Computed values

With HSE06, we obtain for a (010)-oriented Hf1 N1 Zr2 surface (Immm) (6.6 Å film) a computed band gap of 0.0 eV.
Calculations on a neutral hydrogen interstitial in Ba4 Li1 O12 Ta3 (Im-3m) (40-atom cell, from the pure elements) with LAK (remark: doubtful: it includes the strain energy of another functional's geometry) yield a formation energy of 1.7 eV.
With optB88-vdW, we obtain for 1T-NbTe₂ a density of states within about 0.4 eV of the Fermi level of 0.587 states/eV per atom.
Calculations on a mercury-on-gold substitution in Au4 Mg2 Pd1 Zn1 (P4/mmm) (1 in 16) with r²SCAN+rVV10+SOC yield a density of states within about 0.4 eV of the Fermi level of 0.290 states/eV per atom.
With rev-vdW-DF2, we obtain for an isolated sheet of In1 Sb1 Se1 Te2 (R-3m) (1 layer) (remark: doubtful) an electron affinity of 5.0 eV.
With r²SCAN+rVV10, we obtain for C1 S1 Y2 (R-3m) a computed gap between filled and empty levels of 0.060 eV.
Calculations on As1 Fe2 Ni1 (I4/mmm) with LDA yield a net magnetic moment of 1.4 μB per atom.
With HSE06, we obtain for a neutral indium-on-cobalt antisite defect in Co1 In1 Sb1 (F-43m) (24-atom cell) a density of states within about 0.4 eV of the Fermi level of 0.278 states/eV per atom.
Calculations on Al1 Au3 (Fmmm) with EAM (force field) yield a volume of 17 Å³ per atom.
With HSE06, we obtain for Cr1 La2 O6 Zn1 (R-3) (remark: doubtful) a computed widest gap near the Fermi level of 2.507 eV.
Calculations on a nitrogen-on-germanium substitution (site 3 of 6) in Ge3 Si1 Sn3 (Cm) (8.33% N) with optB88-vdW yield a density of states within about 0.4 eV of the Fermi level of 0.198 states/eV per atom.
Calculations on a sheet of W3Mo2S7Se3 (Cm) (2 layers) with HSE06+D3(BJ) (remark: doubtful) yield an electron affinity of 3.6 eV.
With r²SCAN, we obtain for Pd1 Pt1 Se2 Te2 (P2₁/c) a formation energy of -0.2 eV per atom.
Calculations on a (010)-oriented La1 N2 O1 Ta1 surface (P2₁/m) (5.8 Å film) with r²SCAN+D3(BJ)-ATM yield a surface energy of 1.3 J/m².
With HISS, we obtain for a (100)-oriented Ca2 Rh2 Sb1 surface (C2/c) (14.4 Å film) a computed band gap of 0.0 eV.
With N12-SX, we obtain for a neutral bismuth vacancy defect in Bi1 Fe2 Na1 O6 (R3) (40-atom cell) a computed gap between filled and empty levels of 0.000 eV, a net spin moment of the cell of 29 μB and a largest spin moment on one atom of 3.191 μB.
Calculations on La4 Pb1 Pt3 (Pmm2) with r²SCAN yield a density of states within about 0.4 eV of the Fermi level of 0.629 states/eV per atom.
Calculations on a (11-20)-oriented La2 Ni1 Pd1 Sb2 surface (P-6m2) (9.0 Å film) with HSE06 yield an ionization potential of 4.0 eV.
Calculations on a (010)-oriented La1 Pt2 Y1 surface (Amm2) (3.8 Å film) with HISS yield a computed band gap of 0.0 eV.
Calculations on Fe4PtPd (P2/m) with PBEsol yield a spin polarisation near the Fermi level of -45.24 % and a largest spin moment on one atom of 2.707 μB.
With TM, we obtain for Hf substituting for Ti (site 2 of 2) in Th2S3-type Ti2O3 (Pnma) (1 in 16) a computed gap between filled and empty levels of 0.116 eV.
Calculations on As1 Ba1 Bi1 Pd2 (Fmmm) with r²SCAN yield a lattice constant a of 6.672 Å, a lattice constant b of 6.673 Å, a lattice constant c of 21.62 Å, a density of 8.752 g/cm³, a mean distance to the nearest neighbour of 2.850 Å and a mean distance from Bi to its 6 nearest neighbours of 2.891 Å.
With r²SCAN+SOC, we obtain for a hafnium-on-niobium substitution (site 1 of 3) in Nb7 Ti1 (I4/mmm) (1 in 28) a density of states within about 0.4 eV of the Fermi level of 1.465 states/eV per atom.
Calculations on CsAsH (C2/m) with LDA (remark: doubtful: it includes the strain energy of another functional's geometry) yield a formation energy of -0.3 eV per atom.
With r²SCAN, we obtain for B1 Se2 Ta2 (R-3m) a density of states within about 0.2 eV of the Fermi level of 0.301 states/eV per atom.
With HSEsol, we obtain for a (001)-oriented Cu4 Ni4 Pd1 surface (I4/mmm) (5.3 Å film) a computed band gap of 0.0 eV.
With MACE-MPA-0 (machine-learned potential), we obtain for ZrTa2Si2 (P4/mbm) a formation energy of -0.6 eV per atom.
Calculations on TaVB3 (Cmcm) with HSE06 yield a density of states within about 0.4 eV of the Fermi level of 0.255 states/eV per atom.
With optPBE-vdW, we obtain for a (101)-oriented Ba2 Zn1 surface (I4/mcm) (13.7 Å film) a density of states within about 0.2 eV of the Fermi level of 1.360 states/eV per atom.
Calculations on a (010)-oriented Al2 Ba3 Ge4 surface (C2/m) (6.5 Å film) with PBEsol yield a work function of 3.2 eV.
Calculations on As4 Co2 Pd2 Ti3 (Pm) with r²SCAN yield a density of states within about 0.4 eV of the Fermi level of 0.632 states/eV per atom.
With vdW-DF, we obtain for a gold-on-aluminum substitution in rhombohedral BiAlO₃ (R3c) (1 in 8) a computed widest gap near the Fermi level of 1.407 eV and a computed gap between filled and empty levels of 0.659 eV.